Crystal	Space group	Functional	Remark	Formation energy referenced to the Imma phases of In2BiS4 and In2BiSe4 [meV/atom]
Bi2In4SeS7	Cm	PBEsol	doubtful: the cell and its end members may not have kept one structure	1.436